Calculated properties

monoclinic WZrBaN$_{4}$ in P2$_{1}$/m was studied in r2SCAN+SOC, where its theoretical band gap E$_{g}$ equals 2.20 eV.
a (110)-oriented tetragonal Nb$_{2}$TaAs surface in I-4 (film thickness 14.5 Å) was studied in r2SCAN, where its electron work function equals 3.72 eV.
CaFeSn3 in I4mm was studied in HSE06, where its magnetic moment equals 0.40 μB/atom.
Within rVV10, trigonal Al$_{3}$Ga$_{5}$TeSe$_{7}$ in P3m1 is found to have an E$_{f}$ of -0.58 eV atom⁻¹.